Within r2SCAN+rVV10, the band of the rock of CH3 bonded to Si (the lower in wavenumber of 2 such; 3 modes per cell) at the reacting site after the step O-H* + SiMe3(NC4H8) → O-SiMe2(NC4H8)* + CH4 on (101)-oriented alpha-cristobalite SiO2 with 4.9 Q3 Si-OH surface sites per nm² (1.6 nm² cell) (remark: not checked against measurements; the product may have lower forms; less sure, as it couples to atoms that were held) is found to have an infrared intensity (per cell, field normal to the surface) of 9.6 km/mol.